DFT results

bare β-Si3N4(10-10), surface Si atom (bonded to 3 N; 0.2 Å below the adsorbate-free surface's top heavy atom; Si-N 1.64 to 1.67 Å) beside reacted SiCl4 (split into Cl2Si (on N) and 2 × Cl (on Si)), coverage 0.76 per nm² by HSE06 ΔSCF on r2SCAN+rVV10 geometries (remark: its lab check passed, but had no case like this; other products may be lower) -> binding energy E<sub>b</sub> of the silicon 2p3/2 level with respect to the vacuum level of the surface without adsorbates (calibrated to one measured line) 108.65 eV, XPS chemical shift of Si 2p3/2 from the substrate component 1.21 eV
amorphous In-Ga-Zn oxide (In:Ga:Zn = 4:1:1), O atom (bonded to 4 In; 2.27 Å from the defect) at an O vacancy (charge +2; the missing O was bonded to 4 In; nearest metals In at 2.0 Å, In at 2.6 Å, In at 2.6 Å, In at 2.7 Å and In at 3.6 Å) by LAK on r2SCAN geometries (remark: such values missed their lab check; a learned potential made the glass; includes a lasting rearrangement of the glass; the sign means little, as η is near 1) -> ¹⁷O quadrupole coupling C_Q (eQV_zz/h) -0.89 MHz
boundary diffusion of Mo along the Σ5 (001) TGB in face-centered cubic Rh by PBEsol (remark: the same calculation in r2SCAN missed its lab check) -> migration energy of the Mo–vacancy pair on Rh sites along [310] 0.89 eV, migration energy of the Mo–vacancy pair on Rh sites along [-130] 0.95 eV, activation energy for migration of the Mo interstitial or interstitialcy along [310] 0.84 eV, activation energy for migration of the Mo interstitial or interstitialcy along [-130] 0.84 eV
CH<sub>2</sub>CCH* → CHCCH* + H* on Hf/N-terminated HfN(100) by rev-vdW-DF2 (remark: this method missed its lab check) -> barrier height from the adsorbed reactant to the transition state 1.25 eV
a-In–Ga–Zn–O with cation ratio In:Ga:Zn = 2:1:3, In atom (bonded to 5 O; 3.78 Å from the defect) at interstitial H (charge -1; as H on metal; nearest metals Ga at 1.6 Å, In at 2.1 Å, In at 2.9 Å, Zn at 3.4 Å and Ga at 3.7 Å) by HSE06 on r2SCAN geometries (remark: such values missed their lab check, which had only other elements; a learned potential made the glass; usually not the lowest form at this charge; includes a lasting rearrangement of the glass) -> QCC C_Q for In-115 87 MHz
gas-phase abstraction reaction of Cl atoms with B(CH<sub>3</sub>)<sub>3</sub> to give B(CH<sub>2</sub>)(CH<sub>3</sub>)<sub>2</sub> and HCl by ωB97M-V//ωB97X-D3(BJ) -> ΔH of reaction at 298 K -30.5 kJ/mol, Gibbs free energy change for the reaction at 100 °C and 1 bar -42.0 kJ/mol, Gibbs free energy change for the reaction at 200 °C and 1 bar -45.7 kJ/mol, Gibbs free energy change for the reaction at 300 °C and 1 bar -49.6 kJ/mol, Gibbs free energy change for the reaction at 400 °C and 1 bar -53.5 kJ/mol
hydroxylated hexagonal La2O3(0001), with 10.0 OH per nm², C atom (in C4H13N2OTi; bonded to 3 H and N; one of 4 alike) of the adsorbed product of the step O-Ti(NMe2)3* + H2O → O-Ti(NMe2)2(OH)* + HNMe2 (earlier: Ti(NMe2)4 binds at O-H and loses NMe2 as HNMe2), coverage 0.83 per nm² by HSE06 ΔSCF on r2SCAN+rVV10 geometries (remark: its lab check passed, but had no case like this; one of several forms of this termination; the surface is metastable, as it has a lower form; the product may have lower forms; a little less sure, as it converged slowly) -> binding energy E<sub>b</sub> of the carbon 1s level with respect to the vacuum level of the surface without adsorbates (calibrated to one measured line) 289.46 eV
CoAl [Pm-3m, cubic], Br interstitial migration by RPBE on rescaled r2SCAN geometries (remark: not checked against measurements; run without spin, though r2SCAN would give the crystal moments; the small cell strains the interstitial, raising its energy; the small cell strains the saddle, raising its energy) -> migration barrier for 3D diffusion without ZPE correction 0.43 eV, activation energy for three-dimensional migration including r2SCAN zero-point energy 0.42 eV
cubic diamond (C), nearest-neighbor H<sub>i</sub>–Si<sub>C</sub> pair, spin-polarized, total moment 0 μB at charge state +1 and 1 μB at charge state 0, not the lowest-energy structure but a metastable one at charge state +1 by HSE06 (remark: the pair isn't bound at some charges; one vibration describes it poorly; such values missed their lab check) -> HR factor, q = +1, starting at the q = 0 geometry 5.2, effective harmonic phonon energy of the q = +1 potential energy curve in the +1/0 configuration coordinate diagram 138 meV, HR factor, q = 0, starting at the q = +1 geometry 16, effective harmonic phonon energy of the q = 0 potential energy curve in the +1/0 configuration coordinate diagram 131 meV, emission linewidth at 0 K for hole capture by the 0 charge state 0.18 eV
single Ti atom adsorbed on the Ta(110) surface at a biaxial tensile strain of 1.5% by PBEsol (remark: not checked against measurements; functionals disagree on its spin) -> adatom migration barrier for hopping in the most favorable direction 0.337 eV
reaction Ru(CH3)Cp(CO)2* → Ru(CH2)Cp(CO)2* + H* on Ru(0001) precovered with 10.1 H per nm², 1.59 nm² of surface per periodic cell by harmonic transition-state theory on RPBE//rev-vdW-DF2 (remark: the search may have missed a lower arrangement of the layer; may be too fast, as any rise to the separated fragments isn't counted) -> log₁₀ of the forward rate constant k<sub>f</sub> (s⁻¹) at 200 °C 7.9, log₁₀ of the forward rate constant k<sub>f</sub> (s⁻¹) at 300 °C 8.8, log₁₀ of the forward rate constant k<sub>f</sub> (s⁻¹) at 400 °C 9.4, log10 of the reactive sticking coefficient at 300 °C, neglecting site blocking by the layer -10.7
SiF<sub>2</sub>(CH<sub>3</sub>)(N(CH<sub>3</sub>)<sub>2</sub>)(g) + HF(g) → SiF<sub>3</sub>N(CH<sub>3</sub>)<sub>2</sub>(g) + CH<sub>4</sub>(g) by ωB97M-V//ωB97X-D3(BJ) -> Eckart tunneling correction factor for the highest transition state at 100 °C 1.8, Eckart tunneling correction factor for the highest transition state at 200 °C 1.4, Eckart tunneling correction factor for the highest transition state at 300 °C 1.3, Eckart tunneling correction factor for the highest transition state at 400 °C 1.2